At the PBEsol level, the HfMg3N6Ti2 (0 1 0) surface [#12] (4.6 Å film) shows an IP of 4.12 eV.
At the r2SCAN level, the ClKORb2 (1 1 0) surface [#63] (3.9 Å film) shows an IP of 1.95 eV.
According to N12-SX, the AgCl6CoRb2 (10-10) surface [#164] (11.8 Å film) has an IP of 5.77 eV.
At the HISS level, the Cr2F8MnZn (1 0 0) surface [#12] (3.4 Å film) (remark: not the ground state) shows an IP of 4.72 eV.